First-principles data

rubidium copper indium chloride Rb2CuInCl6 in Fm-3m, #225 / r2SCAN+rVV10 / energy of formation: -1.7 eV per atom
BaCoSiO4 in Pm, #6 / r2SCAN+U / energy of formation: -2.7 eV per atom